{"compound": "monoclinic ZrO2", "system": "Ni_Zr, charge 0, spin 1, about C1 symmetry, nucleus: Zr with 7 O at 2.05 to 2.28 Å, 3.87 Å from the atom with the most spin", "method": "r²SCAN on HSE06 geometries", "remark": "not checked against measurements; a lower, rearranged state exists", "e²qQ/h (⁹¹Zr) [MHz]": -33.8}